Simulation summary

With PBEsol on HSE06 geometries, we obtain for the F_i-Nb_Hf associate in m-HfO2 (charge -2, spin 1, about C1 symmetry, nucleus: Nb with 7 O at 2.07 to 2.33 Å, part of the defect and with the most spin) (remark: not checked against measurements) a CQ(⁹³Nb) of -54.7 MHz.
Calculations on the Sr_Zr-Nb_Zr associate in baddeleyite (ZrO2) (charge 0, spin 1/2, about C1 symmetry, nucleus: Nb with 7 O at 1.83 to 2.30 Å, part of the defect, 3.92 Å from the atom with the most spin) with r2SCAN on HSE06 geometries (remark: not checked against measurements; this charge is never the stable one; the sign means little, as η is near 1) yield a CQ(⁹³Nb) of 84.5 MHz.